Calculated properties

Formula & Method & Remark & Shortest Rh-Rh contact [Å] \\
\hline
the Σ33 (225)[1-10] symmetric tilt grain boundary in fcc Rh & r2SCAN meta-GGA & a lower structure may exist & 2.43 \\